According to HISS, L12 NbRh<sub>3</sub> has a frequency of the lowest Γ-point optical mode (negative values denote imaginary frequencies) of 155.2 1/cm. At the r2SCAN meta-GGA level, NaCdIrH<sub>6</sub> (space group F-43m, #216) (at 2.5 gigapascals) shows a frequency of the lowest Γ-point optical mode (negative values denote imaginary frequencies) of 81.11 1/cm. At the vdW-DF-cx level, SrCaS<sub>2</sub> (space group R-3m, #166) shows a frequency of the lowest Γ-point optical mode (negative values denote imaginary frequencies) of 133.0 1/cm. At the HSE06 hybrid DFT level, ZrPd<sub>2</sub>Mg (space group Fm-3m, #225) shows a frequency of the lowest Γ-point optical mode (negative values denote imaginary frequencies) of 83.78 1/cm. According to DFT (PBEsol), LiScC (space group F-43m, #216) (uniaxial [111] strain of +2%, laterally clamped) has a frequency of the lowest Γ-point optical mode (negative values denote imaginary frequencies) of 448.7 1/cm. According to DFT (PBEsol), Zn3STe2 (space group P63mc) has a frequency of the lowest Γ-point optical mode (negative values denote imaginary frequencies) of 26.91 1/cm, an average κ<sub>L</sub> at 300 K of 6.761 W/(m K), a lattice thermal conductivity κ<sub>⊥</sub> (normal to c) at 300 K of 7.241 W/(m K), a lattice thermal conductivity κ<sub>L</sub> along c at 300 K of 5.802 W/(m K) and a lattice thermal conductivity (κ<sub>xx</sub> + κ<sub>yy</sub> + κ<sub>zz</sub>)/3 at 300 K with one isotope per element of 6.966 W/(m K). According to HSE06 hybrid DFT, RhPt<sub>2</sub>Zn (space group Cmmm, #65) (-4.5% (001) biaxial strain, out-of-plane dimension fixed) has a frequency of the lowest Γ-point optical mode (negative values denote imaginary frequencies) of 84.62 1/cm. At the MACE-MPA-0 (machine-learned potential) level, SrS4 (space group P2/m) (remark: doubtful) shows a frequency of the lowest Γ-point optical mode (negative values denote imaginary frequencies) of 32.31 1/cm. At the r2SCAN meta-GGA level, Cd<sub>2</sub>HgBe<sub>2</sub>Se<sub>5</sub> (space group R3m, #160) shows a frequency of the lowest Γ-point optical mode (negative values denote imaginary frequencies) of 20.29 1/cm. At the DFT (PBEsol) level, BeS (space group P4<sub>2</sub>/mnm, #136) (under biaxial strain of +4.5% in the (001) plane) shows a frequency of the lowest Γ-point optical mode (negative values denote imaginary frequencies) of 93.77 1/cm, an average κ<sub>L</sub> at 300 K of 45.66 W/(m K), a lattice thermal conductivity κ<sub>⊥</sub> (normal to c) at 300 K of 36.06 W/(m K), a lattice thermal conductivity κ<sub>L</sub> along c at 300 K of 64.87 W/(m K) and a lattice thermal conductivity (κ<sub>xx</sub> + κ<sub>yy</sub> + κ<sub>zz</sub>)/3 at 300 K with one isotope per element of 47.19 W/(m K). At the PET-OMat-S (machine-learned potential) level, Nb<sub>5</sub>VCN<sub>5</sub> (space group P3m1, #156) shows a frequency of the lowest Γ-point optical mode (negative values denote imaginary frequencies) of 85.14 1/cm. According to PET-MAD-S 1.6 (machine-learned potential), Ba<sub>2</sub>MgBi<sub>2</sub> (space group Cmc2<sub>1</sub>, #36) has a frequency of the lowest Γ-point optical mode (negative values denote imaginary frequencies) of 39.58 1/cm, an average κ<sub>L</sub> at 300 K of 1.221 W/(m K) and a lattice thermal conductivity (κ<sub>xx</sub> + κ<sub>yy</sub> + κ<sub>zz</sub>)/3 at 300 K with one isotope per element of 1.225 W/(m K).